First-principles data

compound, case, method, remark, "initial-state average ICOHP of the back bonds to Ti left unbroken, for surface O that gains 1 added H neighbors [eV]", "ICOHP_avg,after of retained O–Ti back bonds for surface O coordinated by 1 added H [eV]"
"fluorinated anatase TiO2(101), with 5.2 terminal F and 5.2 bridging F per nm², after adsorbing 6.9 HF per nm²", 1.16 nm² cell, r2SCAN+rVV10, "a rebuilt layer, which a real surface needn't reach; from a provisional projection", -3.98, -3.85